First-principles data

Task: estimate the PBE+D3(BJ) result for InSbTe3 (R3m).
Answer: V/N 30.8 Å^3/atom